NbSi (Cmcm) / r²SCAN / shear modulus G 106 GPa / Young modulus 271 GPa / Poisson's coefficient ν 0.27 / D_calc 6.55 g cm⁻³ / modulus of hydrostatic compression 195 GPa / universal anisotropic index 0.45